DFT (PBEsol) run on CsNa2Sb [R3m] finished: shear modulus (Hill average) = 6.23 GPa, Young's modulus (Hill average) = 15.85 GPa, elastic constant C11 = 34.32 GPa, elastic constant C12 = 8.67 GPa, elastic constant C13 = 1.81 GPa
DFT (PBEsol) run on BaSrHgSb2 [Cmc2_1] finished: shear modulus (Hill average) = 18.98 GPa, Young's modulus (Hill average) = 47.95 GPa, Poisson's ratio (Hill average) = 0.263, longitudinal speed of sound in a polycrystal = 3.001 km/s, transverse speed of sound in a polycrystal = 1.702 km/s, elastic Debye temperature = 174.1 K
PET-MAD-S 1.6 (machine-learned potential) run on Sr4Se3Te [I4/mmm] finished: shear modulus (Hill average) = 27.39 GPa, Young's modulus (Hill average) = 67.38 GPa, elastic constant C11 = 95.25 GPa, elastic constant C12 = 14.41 GPa, elastic constant C13 = 14.41 GPa, elastic constant C33 = 97.45 GPa
DFT (PBEsol) run on In5N3As2 [C2] finished: shear modulus (Hill average) = 36.91 GPa, Young's modulus (Hill average) = 97.70 GPa, Poisson's ratio (Hill average) = 0.324, Vickers hardness (empirical estimate) = 5.573 GPa, longitudinal speed of sound in a polycrystal = 4.671 km/s, transverse speed of sound in a polycrystal = 2.386 km/s
PET-OMAD-S (machine-learned potential) run on ScMoSnN [P-3m1] finished: shear modulus (Hill average) = 60.49 GPa, Young's modulus (Hill average) = 157.3 GPa, elastic constant C11 = 196.4 GPa, elastic constant C12 = 104.5 GPa, elastic constant C13 = 90.08 GPa, elastic constant C33 = 222.4 GPa
MACE-MPA-0 (machine-learned potential) run on MgAl3O [Pm-3m] (remark: doubtful: the cell is unstable against strain in DFT) finished: shear modulus (Hill average) = 12.48 GPa, Young's modulus (Hill average) = 36.82 GPa, elastic constant C11 = 260.1 GPa, elastic constant C12 = 231.8 GPa, elastic constant C44 = 11.50 GPa, Poisson's ratio (Hill average) = 0.475
PET-OMAD-S (machine-learned potential) run on Al3InGa2As2P4 [C2] finished: shear modulus (Hill average) = 37.64 GPa, Young's modulus (Hill average) = 96.45 GPa, highest zone-centre vibration of the computed cell = 420.1 cm⁻¹, energy of mixing from In2GaAsP2 and Al2GaAsP2 in the I-4m2 structure = 2.238 meV/atom, Poisson's ratio (Hill average) = 0.281, Vickers hardness (empirical estimate) = 5.684 GPa
PET-OMAD-S (machine-learned potential) run on Li6Cl2I3Br [P1] finished: shear modulus (Hill average) = 5.82 GPa, Young's modulus (Hill average) = 15.82 GPa, highest zone-centre vibration of the computed cell = 368.6 cm⁻¹, energy of mixing from Li3ClI2 and Li3ClBr2 in the Imm2 structure = 2.436 meV/atom, Poisson's ratio (Hill average) = 0.359, longitudinal speed of sound in a polycrystal = 2.955 km/s